Computed values

bare Pt(111), surface Pt atom (bonded to H and 9 Pt, and to Ge of the adsorbate; 0.1 Å above the adsorbate-free surface's top heavy atom; one of 3 alike) beside reacted GeH4 (split into GeH (on Pt) and 3 × H (on Pt)), coverage 0.94 per nm² by r²SCAN ΔSCF on r²SCAN+rVV10 geometries (remark: its lab check passed, but had no case like this; other products may be lower) -> Pt 4f7/2 core-level binding energy relative to EF (calibrated against one experimental peak) 71.57 eV, Pt 4f7/2 binding energy shift relative to the substrate peak 0.51 eV, initial-state contribution to the Pt 4f7/2 core-level shift relative to the substrate peak 0.08 eV, final-state (screening) contribution to the Pt 4f7/2 binding energy shift from the substrate line 0.43 eV